[r2SCAN on r2SCAN+rVV10 geometries] bare (0001) β-Si3N4, surface Si atom (bonded to 3 N, and to N of the adsorbate; 0.2 Å below the adsorbate-free surface's top heavy atom; one of 2 alike) beside reacted SiH2(NHtBu)2 (split into C8H19N2Si (on N and Si), H (on Si) and 2 × H (on N)), at a coverage of 0.67/nm² (remark: the surface is metastable, as it has a lower form; other products may be lower): Si Bader charge (ground state) = 3.06 e, q_Bader(Si) with the core hole (hole charge included) = 2.96 e, difference between the highest and lowest initial-state Si 2p3/2 shifts of like atoms = 0.27 eV
[r2SCAN on r2SCAN+rVV10 geometries] clean CoSi2(111) surface with Si–Co–Si trilayer termination, surface Si atom (bonded to 3 Co and Si, and to I and Ti of the adsorbate; level with the adsorbate-free surface's top heavy atom) beside intact adsorbed TiI4, at a coverage of 0.91/nm² (remark: partly dissociated, with a bond stretched by over 18%; at best metastable, as a reacted form is lower): Si Bader charge (ground state) = 0.55 e, q_Bader(Si) with the core hole (hole charge included) = -0.32 e
[r2SCAN meta-GGA] hexagonal TaB2 in P6/mmm, Si interstitial migration: Bader atomic charge of silicon in the transition-state configuration = 1.39 e, transition-state silicon magnetic moment = 0 μ_B, transition-state relaxation volume = 22.6 Å³, nearest silicon-boron distance at the transition state = 1.90 angstrom, nearest silicon-tantalum distance at the transition state = 2.19 angstrom
[r2SCAN meta-GGA] 4H-SiC in P63mc, substitutional Be impurity at the C site, 4H polytype, charge -2, on the C site with 4 Si at 1.89 Å, atom: Si with 3 C at 1.91 to 1.92 Å and 1 Be at 1.95 Å, 1.9 Å from the defect (remark: metastable, as the same atoms form a lower defect): net Bader charge on Si in the ground state = 1.43 e, change in Si Bader charge relative to the perfect crystal = -1.30 e
[r2SCAN on r2SCAN+rVV10 geometries] silicon (100) surface in the 2×1 reconstruction with one fluorine atom bonded to each dimer atom, surface Si atom (bonded to 3 Si, and to N of the adsorbate; 1.4 Å below the adsorbate-free surface's top heavy atom) beside reacted ZrCp(NMe2)3 (split into C9H17FN2Zr (with F from the slab, on F) and C2H6N (on Si)), at a coverage of 0.85/nm² (remark: other products may be lower): Si Bader charge (ground state) = 1.06 e
[r2SCAN on r2SCAN+rVV10 geometries] bare (0001) surface of α-Al2O3, Si atom (in Cl3Si; bonded to 3 Cl) of the adsorbed product of the step SiCl3* → SiCl2* + Cl* (earlier: Si2Cl6 dissociates at its bond to SiCl3; SiCl3 = trichlorosilyl), at a coverage of 0.73/nm² (remark: the product may have lower forms): Si Bader charge (ground state) = 1.44 e, q_Bader(Si) with the core hole (hole charge included) = 1.27 e, Bader electron gain ΔN of the adsorbate in response to core ionization (overestimates the transferred charge) = 0.17
[r2SCAN meta-GGA] RuAl in Pm-3m, cleavage through a sheet of Si on Ru sites in the (110) plane, 1.99 Si per nm² or 1 per 4 primitive cells of the plane, neutral cell, cut between atomic planes 2.11 Å apart, with Ru and Al outermost on both sides, with Si in the crystal before cleaving (remark: r2SCAN probably overstates the clean faces' magnetism): q_Bader(Si) = -0.78 e, nearest Si–Al separation = 2.725 angstrom, expansion perpendicular to the sheet = 0.02 angstrom
[r2SCAN on r2SCAN+rVV10 geometries] bare AlN (10-10) substrate, Si atom (in Cl4Si2; bonded to 2 Cl and Si, and to N of the surface; one of 2 alike) of reacted Si2Cl6 (split into Cl4Si2 (on Al and N) and 2 × Cl (on Al)), at a coverage of 1.08/nm² (remark: other products may be lower): Si Bader charge (ground state) = 2.18 e, q_Bader(Si) with the core hole (hole charge included) = 1.45 e, Bader electron gain ΔN of the adsorbate in response to core ionization (overestimates the transferred charge) = 0.46
[r2SCAN on r2SCAN+rVV10 geometries] SnO2(110) (rutile), hydroxylated, with 4.7 terminal OH/nm² and 4.7 bridging OH/nm², Si atom (in SiH3; bonded to 3 H, and to O of the surface) of the adsorbed product of the step O-H* + SiH3(NiPr2) → O-SiH3* + HNiPr2, at a coverage of 0.78/nm² (remark: the product may have lower forms): Si Bader charge (ground state) = 2.78 e, q_Bader(Si) with the core hole (hole charge included) = 2.22 e, Bader electron gain ΔN of the adsorbate in response to core ionization (overestimates the transferred charge) = 0.28
[r2SCAN on r2SCAN+rVV10 geometries] hydroxylated wurtzite ZnO(0001) (5.6 bridging OH/nm²), Si atom (bonded to 3 H and N) of intact adsorbed trisilylamine, at a coverage of 0.92/nm² (remark: the slab has an unscreened polarization field; at best metastable, as a reacted form is lower; a bond of the surface opens): Si Bader charge (ground state) = 2.72 e, q_Bader(Si) with the core hole (hole charge included) = 1.92 e, Bader electron gain ΔN of the adsorbate in response to core ionization (overestimates the transferred charge) = 0.27
[r2SCAN on r2SCAN+rVV10 geometries] clean amorphous InGaZnO4 surface, Si atom (in a molecule with no bond to the surface; bonded to 4 C) of intact adsorbed SiMe4, at a coverage of 0.86/nm² (remark: one small patch, and a learned potential made the glass): Si Bader charge (ground state) = 2.78 e, q_Bader(Si) with the core hole (hole charge included) = 1.80 e, Bader electron gain ΔN of the adsorbate in response to core ionization (overestimates the transferred charge) = 0.12
[r2SCAN meta-GGA] monoclinic ZrO2 in P21/c, Cl on O's site next to Si on Zr's site, charge -1, on the O site with 3 Zr at 2.05 to 2.16 Å, atom: Si with 3 O at 1.68 to 1.78 Å, part of the defect: net Bader charge on Si in the ground state = 1.90 e
[r2SCAN meta-GGA] alpha-GaN, complex formed by a substitutional Sc impurity at the Ga site and a substitutional Si impurity at the Ga site, charge +1, atom: Si with 4 N at 1.75 to 1.79 Å, part of the defect: net Bader charge on Si in the ground state = 3.04 e
[r2SCAN on r2SCAN+rVV10 geometries] dried amorphous SiO2, with strained, exposed Si and 1.4 free OH per nm², surface Si atom (bonded to 4 O, and to O of the adsorbate; 1.5 Å below the adsorbate-free surface's top heavy atom) beside intact adsorbed Si(OEt)4, coverage 0.69 per nm² (remark: one small patch, and a learned potential made the glass; the surface is metastable, as it has a lower form; at best metastable, as a reacted form is lower): Si Bader charge (ground state) = 3.23 e, q_Bader(Si) with the core hole (hole charge included) = 3.36 e
[r2SCAN on r2SCAN+rVV10 geometries] (110) surface of molybdenum with a 2×1 superstructure of oxygen in threefold hollows at half-monolayer coverage, Si atom (in C8H21N2Si; bonded to H and 2 N, and to O of the surface) of reacted SiH2(NEt2)2 (split into C8H21N2Si (on O) and H (on Mo)), at a coverage of 0.55/nm² (remark: other products may be lower): Si Bader charge (ground state) = 3.00 e, q_Bader(Si) with the core hole (hole charge included) = 2.80 e, Bader electron gain ΔN of the adsorbate in response to core ionization (overestimates the transferred charge) = 0.41
[r2SCAN on r2SCAN+rVV10 geometries] Si0.5Ge0.5(100)-p(2×2) (clean, asymmetric-dimer model), surface Si atom (bonded to Si and Ge, and to O of the adsorbate; 0.6 Å below the adsorbate-free surface's top heavy atom) beside reacted O3 (split into 3 × O (on Si)), at a coverage of 0.82/nm² (remark: one random arrangement of the alloy; other products may be lower; less sure, as electrons probably drifted into a level that the hole pulls down): q_Bader(Si) with the core hole (hole charge included) = 0.34 e